Calculations on an In atom (bonded to 5 O; 3.66 Å from the defect) at interstitial H (charge -1; as H on metal; nearest metals Zn at 1.7 Å, In at 2.0 Å, Zn at 2.1 Å, Ga at 2.7 Å and Ga at 3.4 Å) in a-InGaZnO4 cooled at a rate of 270 × 10¹² K/s with LAK on r2SCAN geometries (remark: such values missed their lab check, which had only other elements; a learned potential made the glass; usually not the lowest form at this charge) yield a ¹¹⁵In NMR quadrupolar coupling parameter C_Q of -249 MHz.